Computed values

With r²SCAN+rVV10, we obtain for Fm-3m Co2MnSi(111) on R-3m YOF(0001) a shortest distance across of 2.03 Å and an interface dipole of 1.22 eV.
With r²SCAN+rVV10, we obtain for Sr3Sn2O7(100) on a PrOBr(001) substrate a work of separation of 0.39 J/m², a shortest distance across of 3.16 Å and an interface dipole of -0.12 eV.
Calculations on amorphous SiO2/largely crystalline HfO2 with an oxide layer of 75% Ti and 25% Pr with r²SCAN with HSE06's opening (remark: a learned potential made the glass; 4f levels left out) yield a calculated slab gap of 4.311 eV.
Calculations on a LaPd5 contact to ZnO(0001) with r²SCAN yield an interface energy of -0.60 J/m².
With r²SCAN, we obtain for Pt2Si(001)/Si(001) interface with C substituted for Si (areal density 0.84 × 10¹⁴ cm⁻²) (remark: another sort of site lies lower; an idealized interface; this method failed its lab check) a shift of the electron barrier (doped less clean) of 0.02 eV.
With r²SCAN, we obtain for Sc_Ni at the NiGe(010)/Ge(001) interface (areal density 0.78 × 10¹⁴ cm⁻²) (remark: another sort of site lies lower; the Fermi level reaches a band edge; an idealized interface; this method failed its lab check) a shift of the electron barrier (doped less clean) of -0.06 eV.
With HSE06 + SOC, we obtain for the MgS1−xTex (x = 0.625)/MgS1−xTex (x = 0.375) heterojunction, coherently strained to (001)-oriented GaSb an electron barrier from the first layer into the second of -0.033 eV, a hole barrier from the first layer into the second of 0.149 eV, a calculated first layer's gap of 2.769 eV and a calculated second layer's gap of 2.885 eV.
Calculations on crystalline WN on top of a-Al2O3, with 2 interfacial O atoms per nm² with r²SCAN with HSE06 band edges (remark: a learned potential made the glass; doubtful) yield a hole barrier of 3.74 eV.